rev-vdW-DF2 run on the reaction CH3OH* → CH3* + OH* on Ru(10-15) precovered with 5.9 C2H5 per nm², 1.35 nm² cell (remark: not checked against measurements; the layer rearranges into a higher form than its reference, and a lower one may exist; the layer rearranges into a lower form than its reference; the layer has a lower arrangement that the search missed; the search may have missed a lower arrangement of the layer) finished: energy of reaction with all species adsorbed separately = -0.32 eV
RPBE//rev-vdW-DF2 run on SiBrCH3* → SiCH3* + Br* on the Si/Ti-terminated C54-TiSi2(131) surface (lattice parameters a < b < c) (remark: not checked against measurements) finished: energy of reaction with all species adsorbed separately = -1.06 eV
optB88-vdW//rev-vdW-DF2 run on MoOI(ads) → MoI(ads) + O(ads) on Si-terminated Mo5Si3(110) (remark: this method puts whole depositions too far uphill) finished: energy of reaction with all species adsorbed separately = -0.08 eV
RPBE//rev-vdW-DF2 run on MoOCl* dissociation to MoO* + Cl* over Si-precovered, Si-terminated Mo3Si(110) (14.8 adatoms/nm²), lateral cell area: 1.35 nm² (remark: this method puts whole depositions too far uphill; an adsorbed state may be short-lived; the surface itself rearranges; the layer rearranges into a higher form than its reference, and a lower one may exist; the layer has a lower arrangement that the search missed) finished: energy of reaction with all species adsorbed separately = 0.09 eV
RPBE//r2SCAN+rVV10 run on Ge(100)(2×1) with two H atoms per dimer (one on each Ge), etch step (*Ge)2(*GeH)GeBr + HBr(g) → (*Ge)(*GeH)GeBr2 + *GeH (HBr breaking the Ge-Ge back bond), 1.28 nm² slab model (remark: not checked against measurements) finished: relative energy of the product (separated reactants = 0) = 0.56 eV
HSE06-D3(BJ)//r2SCAN+rVV10 run on clean Si(001)-2×1 at an in-plane strain of +3.0%, reaction C (second layer) + Si (top layer) → C (top layer) + Si (second layer) (direct exchange between the top two layers; the two bonded atoms swap places directly, with no adatom or vacancy to help), lateral cell area of 2.51 nm² (remark: not checked against measurements; a bare dimer is flat rather than buckled in some state; its electronic state is in doubt; on this stretched face a flat dimer may be lower; the reference surface relaxed to a lower form; the surface rearranged as it relaxed) finished: reaction energy = -0.63 eV
r2SCAN+rVV10 run on AlN(10-10) with each surface Al terminated by one F and each surface N by one H, etch step *Al + *NH2 + HBr(g) → *Al-Br + NH3(g) (HBr turning NH2 into NH3; once the site has reacted with 1 HBr), 0.93 nm² slab model (remark: not checked against measurements; other bonds change too; the reference surface relaxed to a lower form) finished: reaction energy ΔE at the most favourable site found (isolated reactants to isolated products) = 0.50 eV
r2SCAN+rVV10//rev-vdW-DF2 run on reaction MoCp2* → Mo(cyclo[CCHCHCHCH])(Cp)* + H* on Si-terminated hexagonal MoSi2(10-11) (remark: this method puts whole depositions too far uphill; the surface itself rearranges) finished: energy of reaction with all species adsorbed separately = -0.23 eV
rev-vdW-DF2 run on elementary step CH3F* → CH3* + F* at the Si/Ti-terminated (0001) surface of Ti5Si3 (remark: not checked against measurements; the program warned about an electronic state) finished: energy of reaction with all species adsorbed separately = -3.89 eV
RPBE//r2SCAN+rVV10 run on bare NiO(100), etch step CF3I(g) → CF3 (near the surface, with no covalent bond to it) + I (on 2 Ni) (CF3I breaking its C-I bond), 1.38 nm² cell (remark: not checked against measurements; its electronic state is in doubt; no Hubbard U; the product is barely a minimum) finished: energy of reaction, separated reactants to product = 1.19 eV
HSE06-D3(BJ)//r2SCAN+rVV10 run on alpha-cristobalite SiO2 (101) surface, single silanol coverage 4.9 /nm², reaction O-SiH2(NEt2)* + OH → O-SiH(NEt2)(OH)* + H (ligand's substitution by a radical; following O-H* + SiH2(NEt2)2 → O-SiH2(NEt2)* + HNEt2; the grafted Si is bonded to one O of the surface), lateral cell area of 1.63 nm² (remark: not checked against measurements) finished: energy change on going from the separated reactants to the separated products = -1.83 eV, reaction energy ΔE, separated reactants → adsorbed products (before desorption) = -1.55 eV
r2SCAN+rVV10//rev-vdW-DF2 run on reaction Zr(cyclo[C(CH2)CHCHCHCH])* → Zr* + cyclo[C(CH2)CHCHCHCH]* on Al-terminated D023-ZrAl3(110) (remark: this method puts whole depositions too far uphill) finished: energy of reaction with all species adsorbed separately = 2.10 eV
rev-vdW-DF2//r2SCAN+rVV10 run on Ti(0001) with a terrace I density of 3.4 per nm², etch step *TiI + *I → TiI2(g) (the Ti is an adatom, and takes I from the terrace), A = 1.19 nm² per surface cell (remark: not checked against measurements; its electronic state is in doubt; r2SCAN+rVV10's magnetism here may be an artefact; the open-shell product is less sure) finished: ΔE_rxn including desorption of the products = 5.47 eV, ΔE_des of the volatile product from its most stable adsorbed configuration located = 5.69 eV
r2SCAN on r2SCAN+rVV10 geometries run on amorphous phase of Al2SiO5, reaction Al-O + HBr → Al-Br + H-O of one molecule with one Al-O bond, 3-bond average, typical sites (remark: the same calculation in r2SCAN+rVV10 missed its lab check on reaction energies; a learned potential made the glass; the search is unsure in glasses with a metal; many such bonds gave no path; at some sites the attacked bond doesn't fully break; at some sites the search may have missed a lower form) finished: reaction energy ΔE referenced to the isolated molecule and the bare glass, negative if favorable = 1.62 eV
optB88-vdW//rev-vdW-DF2 run on surface reaction HCOOH_ads → CHOH_ads + O_ads on Mo(110) with 2.7 × 10¹⁴ cm⁻² of preadsorbed N(CH3)2, lateral cell area: 1.12 nm² (remark: not checked against measurements) finished: energy of reaction with all species adsorbed separately = -1.28 eV
RPBE//r2SCAN+rVV10 run on fivefold site of GaF3(01-12), ligand transfer F* + BCl3 → Cl* + BFCl2, which hands Cl to a top Ga atom (originally bonded to 5 F; already with 1 Cl in place of as many F), A = 2.01 nm² per surface cell (remark: not checked against measurements; other bonds change too) finished: reaction energy before product desorption, relative to the separated reactants = 0.05 eV